Calculated properties

At the r2SCAN+D3(BJ) level, a neutral N vacancy (site 1 of 3) in Ga2AlN3 (P-4m2) (48-atom cell) (remark: doubtful: the cell isn't fully relaxed) shows a net spin moment of the cell of 1 μB and a largest spin moment on one atom of 0.053 μB.
At the HISS level, a Lu₂Au₂Sn(101) slab (P4₂/mnm) (10.5 Å slab) (remark: doubtful: it includes the strain energy of another functional's geometry) shows a surface energy of 1.12 J/m2.
At the HISS level, a film, in (001) orientation, of LaPtGa₂ (film thickness ~9 Å, plane indexed on the ordered lattice) shows a calculated band gap of 0.00 eV.
At the PBEsol level, tin substituting for bismuth in Cs₄Au₂AsBi (Amm2) (1 out of 4) shows a substitution energy of 0.75 eV.
At the HISS level, MgRh₂Si (Fm-3m) shows a density of states within about 0.4 eV of the Fermi level of 0.197 states/eV per atom.
According to r2SCAN, a Pt₂GeSn(001) slab (Pmmn) (13.7 Å slab) has a density of states within about 0.2 eV of the Fermi level of 0.351 states/eV per atom.
According to MS1, a neutral palladium monovacancy in L12 YPd₃ (Pm-3m) (32-site supercell, μ_Pd at the Pd-rich limit) (remark: doubtful: it includes the strain energy of another functional's geometry) has a formation energy of 1.61 eV.
According to TM, the (001) surface of UAsS (P4/nmm) (7.9 Å film) has a work function of 3.64 eV.
According to optPBE-vdW, neutral titanium on the zinc site in Ti₂Rh₉Zn (P4/mmm) (supercell size: 48 atoms, reference: pure elements) (remark: doubtful: it includes the strain energy of another functional's geometry) has a formation energy of -2.05 eV.
According to HSE06, gold substituting for silicon in β-MoSi₂ (1 out of 18) (remark: doubtful: it includes the strain energy of another functional's geometry) has a substitution energy of 2.32 eV.
According to r2SCAN+SOC, PdCu₂ (I4/mmm) has a density of states within about 0.4 eV of the Fermi level of 0.285 states/eV per atom.
According to r2SCAN, aluminum substituting for gallium in Ca₃Ag₃Ga (P-1) (1 out of 4) has a density of states within about 0.4 eV of the Fermi level of 0.552 states/eV per atom.
According to HSEsol, Ba2Pt6GeAs (R-3m) has a calculated band gap of 0.00 eV.
At the M06-SX level, sulvanite-type Cu₃TaTe₄ shows a calculated widest gap near the Fermi level of 1.999 eV and a calculated gap between filled and empty levels of 1.999 eV.
According to r2SCAN+SOC, the (001) surface of ScPtGe (Pnma) (7.4 Å film) (remark: doubtful: it includes the strain energy of another functional's geometry) has a surface energy of 1.74 J/m2.
At the r2SCAN level, neutral zirconium on the antimony site (9-fold site) in Zr₂GaSb₃ (P-4m2) (cell size N_atoms = 24) shows a mean outward shift of the defect site's first shell of neighbours of 0.015 Å and a largest shift of a host atom of 0.176 Å.